When Cd(OH)Cl (R-3m) is calculated with HSE06+D3, the magnetization M is 0.0 μB per atom.
We ran r²SCAN+rVV10 on LaAl3Te6 (P4/ncc, tetragonal) and found that its magnetization M is 0.0 μB per atom.